Task: estimate the HSE06-D3(BJ)//r²SCAN+rVV10 result for the etch step (*O)SiF3 + HF(g) → *OH + SiF4(g) (HF breaking the last Si-O back bond; once the site has reacted with 3 HF) on siloxane-terminated α-quartz SiO2(0001), bare (1.44 nm² cell) (remark: one edge is a state of the slab's back).
Answer: lowest unoccupied eigenvalue of the reacted slab, referenced to the vacuum level, with no gas-phase products present -1.90 eV

Task: estimate the PBEsol on rescaled r²SCAN geometries result for C_i in cubic HfN in Fm-3m (C takes a site of N and pushes that atom out, under 1 bar each of CH4 and H2, if no compound forms) (remark: not checked against measurements).
Answer: log10 of the carbon solubility (atoms per host atom) at 100 °C -65.4, log10 of the carbon solubility (atoms per host atom) at 400 °C -33.7 and log10 of the carbon solubility (atoms per host atom) at 800 °C -18.7

Task: estimate the rev-vdW-DF2 result for CHOH(ads) on Ru(10-15) at a preadsorbed p-cymene coverage of 0.6 nm⁻² (1.69 nm² cell, cymene: p-cymene) (remark: the search may have missed a lower arrangement of the layer).
Answer: shortest C-Ru distance (adsorbate C, surface Ru) 2.05 angstrom, carbon–hydrogen bond length in the adsorbate 1.11 angstrom, carbon–oxygen bond length in the adsorbate 1.39 angstrom and oxygen–hydrogen bond length in the adsorbate 0.99 angstrom

Task: estimate the r²SCAN result for the Sn_Ga-Zn_Ga complex in beta-Ga2O3 (in its lowest form at each charge) (remark: the pair may not be bound; the supercell may bias an open shell's anisotropy; not checked against measurements).
Answer: minimum principal component of the elastic dipole tensor, charge state +2, Fermi level at the valence band maximum (positive for expansion) 8.5 eV, intermediate principal component of the defect elastic dipole in charge state +2, Fermi energy at the valence-band maximum, positive for a defect that expands the host 11.9 eV and largest principal elastic dipole component, q = +2, Fermi level referenced to and set at the VBM (positive sign for lattice dilation) 13.4 eV

Q: What does ωB97M-V//r²SCAN+rVV10 give for the etch step HF(g) → F (on 1 W) + H (on 1 O) (HF splitting its H-F bond, starting over W and O) on clean m-WO3(001) (1.08 nm² cell) (remark: not checked against measurements; the product is barely a minimum)?
A: The reverse activation barrier, Ea,rev is 0.04 eV.

Task: estimate the DD-PBE0 on HSE06 geometries result for Ni_Ti in anatase TiO2 (charge -1, spin 1/2, about D2d symmetry, nucleus: Ti with 6 O at 1.85 to 1.99 Å, 3.75 Å from the atom with the most spin, mean of 4 alike) (remark: hardly checked against measurements for such a metal).
Answer: A_iso(⁴⁷Ti) -0.86 MHz and A_dip(⁴⁷Ti) (A∥ = A_iso + 2A_dip) -0.35 MHz

Task: estimate the DD-r²SCAN result for Mg on Ga's site next to a vacancy of Ga in wurtzite GaN in P63mc (net spin 3 μB at charge -1 and 2 μB at charge -2) (remark: the spin is unsure; the pair isn't bound at some charges; such values missed their lab check).
Answer: E(q = -1, Req of q = -2) − E(q = -1, Req of q = -1) 0.52 eV, electron–phonon coupling strength (Huang–Rhys factor) in charge state -1, from the geometry of charge state -2 12, effective phonon energy at charge -1, -1/-2 configuration coordinate 35 meV, E(q = -2, Req of q = -1) − E(q = -2, Req of q = -2) 0.61 eV, electron–phonon coupling strength (Huang–Rhys factor) in charge state -2, from the geometry of charge state -1 14 and effective phonon energy at charge -2, -1/-2 configuration coordinate 37 meV

Task: estimate the PBEsol on HSE06 geometries result for the Mg_B-H_i complex in cubic BN (charge -1, spin 1/2, about C3v symmetry, nucleus: N with 3 B at 1.50 to 1.51 Å and 1 Mg at 1.85 Å, 2.0 Å from the atom with the most spin, mean of 3 alike) (remark: this charge is never the stable one).
Answer: isotropic hyperfine parameter A_iso of ¹⁴N 12.7 MHz, ¹⁴N anisotropic hyperfine constant b (A∥ = a + 2b) 2.87 MHz, ¹⁴N quadrupole coupling constant e²qQ/h -3.11 MHz and ∫(ρ↑ − ρ↓) dV over the atom's Voronoi cell 0.049 electrons